Computed values

| crystal | symmetry | theory | remark | harmonic mean of the directional hole effective masses [m_e] |
|---|---|---|---|---|
| Mg4As2O | I4/mmm, tetragonal | TPSS | doubtful | 0.371 |